First-principles data

F6 In3 K1 O2 [#164]
functional: r²SCAN
in-plane electron effective mass m*ab: 0.48 m_0
electron effective mass me* along the c direction: 0.88 m_0

Tl3Y3HfS8 [R-3m]
functional: r2SCAN+rVV10
in-plane electron effective mass m*ab: 0.45 m_0
electron effective mass me* along the c direction: 3.6 m_0